1. antipolar orthorhombic (Pbca) HfO2 with Be on 3.12% of the cation sites and compensating vacancies on 1.56% of the O sites, stress-free, one quasi-random Hf31BeO63 cell: PBEsol (remark: not checked against measurements) energy referenced to the polar Pca21 structure -10.3 meV per formula unit